| crystal | space group | method | energy separation between the two highest valence bands [eV] |
|---|---|---|---|
| Pt3Ta2S8 | Pbam | r2SCAN | 0.00 |